formula; symmetry; functional; atomic volume [Å³/atom]
Sc2SiSe; I41/amd; r2SCAN meta-GGA; 20.5
SrCeO3; Pnma; r²SCAN+rVV10; 15.8
chalcopyrite CuBSe2; -; r2SCAN meta-GGA; 16.9
ZnGa4As4S; R3m; r2SCAN meta-GGA; 22.2
CaRu2As2; I4/mmm; r²SCAN+rVV10; 17.9
ZnIn2SnO6; R3; r²SCAN+rVV10; 12.0
Sc4Co3Ru; P4/mmm; r2SCAN meta-GGA; 15.8
ScGe2; Cmcm; r2SCAN meta-GGA; 18.4